1. Ni₃K₂Se₄ (Fddd): HISS calculated minimum direct band gap 2.341 eV
2. Ag₂MgSiS₄ (I4̄2m), neutral Mg-on-Si antisite (Mg_Si), 32-atom cell: r2SCAN+D4 (remark: doubtful: the moment doesn't fit the electron count, so bands are partly filled on this k-mesh) cell spin magnetic moment 1.559 μB, max. atomic spin moment ms 0.100 μB